## Ag4 Ba2 Hf1 O8 Zr1 (space group P1̄, triclinic)
MACE-MPA-0 (machine-learned potential) results
transverse speed of sound in a polycrystal: 2.094 km/s
elastic Debye temperature: 264.0 K

## Pb8 S1 Se6 Te1 (space group P2/m, monoclinic)
MACE-MPA-0 (machine-learned potential) results
transverse speed of sound in a polycrystal: 1.661 km/s
elastic Debye temperature: 176.4 K

## Ge1 O4 Zr1 (space group Cmmm, orthorhombic)
DFT-PBEsol results
transverse speed of sound in a polycrystal: 4.348 km/s
elastic Debye temperature: 646.6 K

## iron nickel gallium nitride FeNi₅Ga₂N₂ (space group I4/mmm, tetragonal)
PET-OMat-S (machine-learned potential) results
transverse speed of sound in a polycrystal: 2.809 km/s
elastic Debye temperature: 425.6 K

## Zr-Sc-Ag-Hg compound ZrScAg₅Hg (space group Amm2, orthorhombic)
MACE-MPA-0 (machine-learned potential) results
transverse speed of sound in a polycrystal: 1.774 km/s
elastic Debye temperature: 220.8 K

## CdMgZn2Te4 (space group Pm)
PET-OMAD-S (machine-learned potential) results
transverse speed of sound in a polycrystal: 1.766 km/s
elastic Debye temperature: 187.9 K

## Cu-Ni compound Cu₃Ni (space group Pm3̄m, cubic)
DFT-PBEsol results
transverse speed of sound in a polycrystal: 2.549 km/s
elastic Debye temperature: 383.3 K

## As4 In8 N3 P1 (space group R3m, rhombohedral)
PET-OMAD-S (machine-learned potential) results
transverse speed of sound in a polycrystal: 2.033 km/s
elastic Debye temperature: 240.1 K